Task: estimate the HSE06 result for ordered InAs₀.₈Sb₀.₂ (I4̄m2, no. 119) (+0.8% [001] uniaxial strain).
Answer: calculated E_gap 0.18 eV